Computed values

Compound  Case  Theory  Remark  Energy change on moving the solute from a substitutional site in bulk Ir to the segregation site [eV]
Co at the fcc Ir Σ5 (210)[001] symmetric tilt GB  substituting on the most compressed Ir site, one solute atom per 0.83 nm²  r2SCAN meta-GGA  this method missed its lab check  -0.11